Formula, Symmetry, Case, Theory, Theoretical VBM–CBM gap [eV]
Ga2Se2Te, R-3m, on the lattice of Sb2Se2Te, MGGAC, 0.00
B4PBiSb2, R3m, -, HSE06, 0.80